{"formula": "W2N", "sg": "P63/mmc", "case": "+0.8% biaxial strain in the (0001) plane", "xc": "PET-OMAD-S (machine-learned potential)", "remark": "without LO-TO splitting", "highest Γ-point phonon frequency [cm^-1]": 578}
{"formula": "Nb2GaC MAX phase", "case": "+1.5% biaxial strain in the (0001) plane, other dimensions held", "xc": "DFT (PBEsol)", "remark": "without LO-TO splitting", "highest Γ-point phonon frequency [cm^-1]": 635}
{"formula": "Pb4SSe2Te", "sg": "R3m", "xc": "DFT (PBEsol)", "remark": "without LO-TO splitting", "highest Γ-point phonon frequency [cm^-1]": 195}
{"formula": "SrZrSO6", "sg": "P312", "case": "+3.6% shear strain between [11-20] and [0001]", "xc": "DFT (PBEsol)", "remark": "without LO-TO splitting", "highest Γ-point phonon frequency [cm^-1]": 738}